HSE06 hybrid DFT run on orthorhombic LaMnRuP2 [F222, orthorhombic] (remark: doubtful: it includes the strain energy of another functional's geometry) finished: formation energy = -0.75 eV/atom
r2SCAN meta-GGA run on tetragonal CsCuC2 [P4/mmm, tetragonal] (remark: doubtful) finished: harmonic mean of the directional hole effective masses = 0.952 m_0